When AlB3N2Sb2 in R3m, rhombohedral is calculated with RPBE, the electronic DOS in a window of about ±0.2 eV centered on the Fermi energy is 0.105 states/eV per atom.